Task: estimate the DFT-LDA result for WMo₂Cr [F-43m, #216] (-1.5% (001) biaxial strain).
Answer: V/N 13.9 Å³/atom

Q: What does HSE06@PBE give for GaAl2P3 [P3m1]?
A: The calculated band gap Eg is 2.26 eV.

Task: estimate the rVV10 result for Sr3Bi2Se6 [R-3m] (-1.5% uniaxial strain along [1-100]).
Answer: elastic strain energy 1.212 meV per atom and σ_uniaxial (tensile > 0) -0.840 GPa

Task: estimate the SevenNet-l3i5+D3(BJ) (machine-learned potential) result for Be₂Zn₄S₂TeSe₃ [C2, #5] (remark: without LO-TO splitting).
Answer: highest optical phonon frequency at Γ 518 cm⁻¹

Task: estimate the DFT (PBEsol) result for TiRu [P4/mmm].
Answer: electron-phonon resistivity at 300 K 5.1 μΩ cm

Q: What does DFT (PBEsol) give for MnPd₂Pb [Fm-3m, #225] (+2.4% (001) biaxial strain)?
A: The wavenumber of the lowest-lying optical phonon at the Brillouin zone centre (negative if imaginary) is 89.93 cm⁻¹.

Q: What does evGW0@r²SCAN give for SO2 [Aea2]?
A: The calculated minimum direct band gap is 7.532 eV.

Q: What does DFT (PBEsol) give for Y₂AgGa [Amm2, #38]?
A: The V/N is 23.3 Å³/atom.